Na$_2$MgCl$_4$ in #55 / r2SCAN / shear modulus μ 14.8 GPa / Young's modulus 38.1 GPa / Poisson's ratio 0.29 / density ρ 2.27 g/cm^3 / modulus of hydrostatic compression 29.9 GPa / universal anisotropic index 0.35
MgZn2O3 in Immm / r2SCAN / shear modulus μ 89.6 GPa / Young's modulus 231 GPa / Poisson's ratio 0.29 / density ρ 5.87 g/cm^3 / modulus of hydrostatic compression 184 GPa / universal anisotropic index 0.43